Computed values

α-cristobalite gallium phosphate by crystal optics for second-harmonic generation (r2SCAN's bands, shifted to HSE06's gap) -> double refraction for 1064 nm light 0.008
Sn(OH)2 in Fdd2, wavelength: 1064 by crystal optics for second-harmonic generation (r2SCAN+rVV10's bands, shifted to HSE06's gap) -> double refraction for 1064 nm light 0.037, shortest phase-matching SHG output wavelength 667 nm
CaGeN2 in I-42d, wavelength: 1064 by crystal optics for second-harmonic generation (r2SCAN's bands, shifted to HSE06's gap) -> double refraction for 1064 nm light 0.068, shortest phase-matching SHG output wavelength 529 nm
Sr2H6BBr in R3m, wavelength: 1064 by crystal optics for second-harmonic generation (r2SCAN's bands, shifted to HSE06's gap) -> double refraction for 1064 nm light 0.056, shortest phase-matching SHG output wavelength 401 nm
GaSbO4 in P21212, wavelength: 1064 by crystal optics for second-harmonic generation (r2SCAN's bands, shifted to HSE06's gap) -> double refraction for 1064 nm light 0.043, shortest phase-matching SHG output wavelength 528 nm
NaNbTe2 in P63/mmc by an independent-particle absorption spectrum (r2SCAN+rVV10, shifted to G0W0's gap) (remark: on G0W0's gap) -> double refraction for 1064 nm light 1.433, n at 1064 nm 4.17
LaBiTa2O8 in C2, wavelength: 1064 by crystal optics for second-harmonic generation (r2SCAN+rVV10's bands, shifted to HSE06's gap) -> double refraction for 1064 nm light 0.120, shortest phase-matching SHG output wavelength 364 nm